Computed values

With ωB97M-V//ωB97X-D3(BJ), we obtain for the ionizing collision of an electron with a free MoO(NH2) molecule producing Mo(NH2) + O⁺ + 2e (remark: not checked against measurements; a structure keeps a stray imaginary mode) a thermochemical reaction threshold ΔE(0 K) of 20.21 eV. Calculations on an O atom (bonded to 1 In, 1 Ga and 1 Zn; 2.60 Å from the defect) at an O vacancy holding two H (charge 0; as two H on metals; the missing O was bonded to 2 In, 1 Ga and 1 Zn; nearest metals Ga at 1.8 Å, In at 2.2 Å, In at 2.3 Å, Zn at 2.3 Å and In at 3.6 Å) in amorphous InGaZnO4 (cooled at 270 K/ps) with r2SCAN (remark: such values missed their lab check; a learned potential made the glass) yield a ¹⁷O quadrupole coupling C_Q (eQV_zz/h) of 4.97 MHz and a quadrupolar asymmetry of 0.31. Calculations on a vacancy of Al next to interstitial H in wurtzite AlN in P63mc (charge +1, spin 3/2, about Cs symmetry) with DD-PBE0 on HSE06 geometries (remark: a state with opposed spins is lower; the ground state is unsure) yield a spin population summed over all Al atoms of 0.03 electrons, a spin population summed over all H atoms of 0.05 electrons and a spin population summed over all N atoms of 2.92 electrons. Calculations on gaseous ZrEt⁺ (triplet, rearranged, cation of: ethylzirconium) with r²SCAN-D4//ωB97X-D3(BJ) (remark: the singlet is spin-contaminated, so the true gap is probably about twice this) yield a singlet–triplet splitting ΔEST (singlet minus triplet, no ZPE) of 0.23 eV. Calculations on one CO molecule in amorphous SiO2 of low density (at one cell's bottleneck, in a ring of 10 Si and 10 O atoms, centred 2.86 Å from the nearest atom of the undisturbed glass, closest contact O to O 2.92 Å) with rev-vdW-DF2 on r²SCAN+rVV10 geometries (remark: not checked against measurements; the glass is a bond-switching model) yield an Ea for permeation (highest transition state on the easiest route through the glass vs. the free gas) of -0.12 eV and a migration energy Em (deepest site to the peak of the lowest-barrier path across the glass) of 0.15 eV. With ωB97M-V/C-PCM//B3LYP-D4, we obtain for the Si–Ge oxidation reaction between HO2⁻ and the Si(GeH3)(OH)2–GeH3 molecular cluster model of SiGe in aqueous solution (1 M etchant, +3 explicit H2O, multi-step oxidation) (remark: this method missed its lab check; the change with temperature is unreliable; ωB97M-V's barriers for Ge and SiGe are far above those from measured etch rates) a log₁₀(k_TST/s⁻¹) per bond (80 °C, [etchant] = 1 M) of 7.2. Calculations on interstitial Li in 3C-SiC in F-43m (charge +1, no free-carrier scattering, 1e20 defects/cm³) with r²SCAN + T-matrix and Boltzmann transport (remark: this method missed its lab check on dopants that give free carriers; the defect's scattering is probably a little low; may not be converged in the phonon mesh) yield a κph at T = 200 K of 683 W/mK, a κph at T = 400 K of 280 W/mK and a κph at T = 600 K of 179 W/mK. With LC-ωPBE-D3(BJ)/SMD//B3LYP-D4 with no outer waters and a literature proton hydration energy, we obtain for the aqueous half-reaction [Ir(NH3)5(H2O)]⁴⁺ + e⁻ ⇌ [Ir(NH3)5(H2O)]³⁺ (remark: the same calculation in ωB97M-V/SMD missed its lab check; the method's mean absolute error on like measurements is 0.44 V) an E⁰ vs. standard hydrogen electrode of 2.81 V. With RPBE//rev-vdW-DF2, we obtain for the reaction cyclo[CCCHCHCH]* → CCHCHCHC* on Ru/Si-terminated CsCl-type RuSi(110) (remark: not checked against measurements) a reaction energy relative to isolated adsorbed species, without coadsorbate interactions of 0.28 eV. Calculations on the 13 non-hydroxyl O atoms (those within 4 Å of the defect) at interstitial H (charge +1; as a hydroxyl; nearest metals Zn at 2.5 Å, In at 2.6 Å, Ga at 2.6 Å, In at 3.3 Å and Ga at 3.4 Å) in In-Ga-Zn oxide (amorphous, 4:2:3 metal atomic ratio) with r2SCAN (remark: not checked against measurements; a learned potential made the glass; includes a lasting rearrangement of the glass; without the cell's charged background, about 0.2 eV higher per unit of positive charge) yield an average initial-state O 1s core-level binding energy shift relative to the same atoms in the defect-free structure of -0.07 eV. With HSE06 + transition-state theory with a kT/h prefactor, we obtain for a regular Si-Si bond near the SiO2/strained-Si0.75Ge0.25(001) interface (lattice-matched in plane to Si) (1.6 Å into the Si0.75Ge0.25 from interface 1, total charge 0, reaction: among the atoms of Si-Si + H2O, a step that breaks Si-Si and O-H and forms Si-O, Si-H and Si-O) (remark: one path at one site in one model; a more direct path may be much lower; not checked against measurements) a decadic logarithm of the forward rate constant in 1/s, corrected for zero-point energy, at 125 °C of -17.0, a decadic logarithm of the forward rate constant in 1/s, corrected for zero-point energy, at 400 °C of -4.6, a log10 of the ZPE-corrected reverse rate constant in s⁻¹ at 125 °C of -14.5 and a log10 of the ZPE-corrected reverse rate constant in s⁻¹ at 400 °C of -3.1. With rev-vdW-DF2//r²SCAN+rVV10, we obtain for the etch step *ReCl3 + *Cl → ReCl4(g) (the Re is an adatom, and takes Cl from the terrace) on Re(0001) with 3.8×10¹⁴ Cl/cm² on its terrace (cell area 1.05 nm²) (remark: not checked against measurements; a higher saddle may lie on the way; a structure isn't fully relaxed; the path was followed in a higher electronic state) a reaction barrier of 0.72 eV and a reverse barrier from the adsorbed products of 0.29 eV. With PBEsol, we obtain for the perovskite phase of SrHfO3 (biaxially strained (111) film, ε = -2%, space group P21/c) (remark: not checked against measurements) an E(strained) − E(stress-free) of 48.8 meV per formula unit and a ⟨σ∥⟩ (tension positive) of -6.2 GPa. Calculations on Ti* on Si-terminated TiSi(210) (lattice constants b < c < a) with rev-vdW-DF2 (remark: this method missed its lab check) yield an E_form relative to bulk Ti of 1.12 eV. Calculations on the reaction F* + BF2* → BF3 (ligand's removal by a reducing agent's fragment; following BF3 → BF2* + F*; the grafted B is bonded to two Mo of the surface) on uncovered Mo(110) surface (surface supercell of 1.12 nm²) with rev-vdW-DF2//r²SCAN+rVV10 (remark: not checked against measurements; a higher saddle may lie on the way) yield an overall reaction barrier, maximum energy rise from any state to a subsequent state, including product desorption of 0.64 eV. Calculations on Mg2TiIr5B2 in P4/mbm (r2SCAN-optimized geometry) with HSE06 + Boltzmann transport with a constant mean free path (remark: not checked against measurements) yield a Δρ⊥/ρ0 (orbital, averaged over three axes, Bλ = 100 T·nm) of 2.5 %, a Δρ⊥/ρ0 (orbital, averaged over three axes, Bλ = 1000 T·nm) of 60 %, a longitudinal orbital MR (three-axis average, field × mean free path = 100 T nm) of 0.95 % and a longitudinal orbital MR (three-axis average, field × mean free path = 1000 T nm) of 20 %. Calculations on a surface Al atom (bonded to 3 O, and to Cl of the adsorbate; 0.5 Å above the adsorbate-free surface's top heavy atom; one of 2 alike) beside the adsorbed product of the step HfCl3* → HfCl2* + Cl* (earlier: HfCl4 dissociates at its bond to Cl) on clean α-Al2O3(0001) slab (0.73 nm⁻² coverage) with PBEsol ΔSCF on r²SCAN+rVV10 geometries (remark: its lab check passed, but had no case like this; the product may have lower forms) yield an Al 2p3/2 CLS relative to the substrate component of -0.60 eV. Calculations on P42/nmc tetragonal HfO2, Al on 6.25% of cation sites, compensating O vacancies on 1.56% of O sites (epitaxially strained to the (111) plane of the polar phase at -1% biaxial strain, in its own lowest-energy orientation, single Hf30Al2O63 SQS) with r²SCAN+rVV10 (remark: this method missed its lab check; the tetragonal cell is distorted, and is tetragonal only on average) yield an energy difference from the polar Pca2_1 film, E − E_film(Pca2_1) of 12.7 meV per formula unit. With RPBE on r²SCAN geometries, we obtain for Mn_i migration in titanium in P63/mmc (remark: not checked against measurements) a highest saddle-point energy along the Mn diffusion path relative to bulk Mn of 1.50 eV. Calculations on an isolated system of one neutral silicon atom and one neutral manganese atom (lowest electronic state found, relative to the separated-atom limit) with scalar-relativistic r²SCAN (remark: not checked against measurements) yield an E_int at R = 0.45 Å of 976.9 eV, an E_int at R = 0.5 Å of 723.8 eV, an E_int at R = 0.6 Å of 425.0 eV, an E_int at R = 0.7 Å of 265.0 eV, an E_int at R = 0.8 Å of 163.3 eV and an E_int at R = 0.9 Å of 98.28 eV. Calculations on an O atom (bonded to 4 In; 3.35 Å from the defect) (the lower in shift of 2 such) at an O vacancy holding one H (charge -1; as H on metal; the missing O was bonded to 3 In; nearest metals In at 1.9 Å, In at 2.0 Å, In at 2.4 Å, In at 2.7 Å and Zn at 4.0 Å) in amorphous In-Zn oxide (In:Zn = 5:1) with r2SCAN (remark: not checked against measurements; a learned potential made the glass; the structure isn't a minimum in HSE06; it may ionize in a larger cell; metals trap two of the electrons, and in HSE06 such forms are almost never as stable as charge +1; without the cell's charged background, about 0.2 eV higher per unit of positive charge; with the core hole its sign may differ) yield an O 1s binding energy shift in the initial-state approximation, relative to the O mean in the pristine film of 0.22 eV and an initial-state ΔBE(O 1s) vs. the same atom without the defect of 0.10 eV. Calculations on polar orthorhombic (Pca21) Hf0.5Zr0.5O2 with Y on 6.25% of the cation sites, Sc on 6.25% of the cation sites and compensating vacancies on 3.12% of the O sites (stress-free, one quasi-random Hf14Zr14Y2Sc2O62 cell, uniform polarization reversal through the tetragonal structure) with r²SCAN+rVV10 (remark: not checked against measurements; the polar phase is strongly distorted) yield an energy of the switched state referenced to the as-built state, dopants staying on the same sites of 15.4 meV per formula unit and a spontaneous polarization Ps (half the switched charge along c) of 36.3 μC/cm². With r²SCAN+rVV10, we obtain for SiH2 adsorption on Si(100)-2×1 with a single Cl on each atom of every dimer (coverage 0.85 per nm², reacted: SiH2Cl (with Cl from the surface, on Si)) (remark: not checked against measurements; other products may be lower) an adsorption energy of the reacted state relative to the gas-phase molecule (negative if exothermic) of -2.97 eV. With PBE0-D3(BJ)//ωB97X-D3(BJ), we obtain for gaseous BEtCl (name: chloro(ethyl)boron) an IP_ad of 6.65 eV.